First-principles data

* C-doped m-ZrO2 (P21/c), 1.56% of anion sites substituted, with 1.56% compensating O vacancies, fully relaxed Zr32CO62 supercell: LDA (remark: not checked against measurements) energy relative to the polar Pca21 phase -47.9 meV per formula unit